DFT results

a (111)-oriented antifluorite Li₂Se surface (13.7 Å film) was studied in DFT (LDA), where its electron affinity (EA) equals 1.66 eV.